La2Rh6BC (Fm-3m) was studied in r2SCAN, where its formation enthalpy equals -0.60 eV per atom.

Within r2SCAN, PbCdS2 (#123) is found to have a formation enthalpy of -0.64 eV per atom.

Ag2Nb3 (#139) was studied in PBEsol, where its formation enthalpy equals 0.08 eV per atom.

Within SevenNet-l3i5 (machine-learned potential), PdZrHg (#129) is found to have a formation enthalpy of -0.39 eV per atom.

CoNiCu2 (#123) was studied in HSE06, where its formation enthalpy equals -0.02 eV per atom.

Cd3Te2Se (#8) was studied in SCAN+rVV10 (remark: doubtful: it includes the strain energy of another functional's geometry), where its formation enthalpy equals -0.50 eV per atom.

Hf2Zr3N4 (P-3m1) was studied in vdW-DF-cx (remark: doubtful: it includes the strain energy of another functional's geometry), where its formation enthalpy equals -1.98 eV per atom.

Within r2SCAN, ZrSn3Se8 (#164) (remark: doubtful: it includes the strain energy of another functional's geometry) is found to have a formation enthalpy of -0.71 eV per atom.

CaLaZn4 (Imm2) was studied in PET-OMat-S (machine-learned potential), where its formation enthalpy equals -0.34 eV per atom.

BeLiAs (#187) was studied in PET-MAD-S 1.6 (machine-learned potential), where its formation enthalpy equals 0.27 eV per atom.

Rb2SeCl4IBr (I4mm) was studied in PBEsol+D3(BJ)-ATM, where its formation enthalpy equals -1.27 eV per atom.

Within PBEsol, In2CuAuTe4 (#121) is found to have a formation enthalpy of -0.19 eV per atom.

Within AM05, FePb3SeTe3 (R3m) (remark: not the ground state; doubtful: it includes the strain energy of another functional's geometry) is found to have a formation enthalpy of -0.16 eV per atom.

CdGe2SiP4 (#42) was studied in PBEsol+D3 (remark: doubtful: it includes the strain energy of another functional's geometry), where its formation enthalpy equals -0.06 eV per atom.

MnCoO3 (#146) was studied in SOGGA, where its formation enthalpy equals -1.40 eV per atom.

Al2Ga3InP6 (#21) was studied in optB88-vdW (remark: doubtful: it includes the strain energy of another functional's geometry), where its formation enthalpy equals -0.49 eV per atom.